{"formula": "Cs2NpCl4F2", "sg": "I4/mmm", "xc": "r2SCAN+U", "mean atoms-in-molecules (AIM) basin volume for Cs [Å³]": 40.2, "mean atoms-in-molecules (AIM) basin volume for Np [Å³]": 17.6, "mean atoms-in-molecules (AIM) basin volume for Cl [Å³]": 35.6, "mean atoms-in-molecules (AIM) basin volume for F [Å³]": 20.8}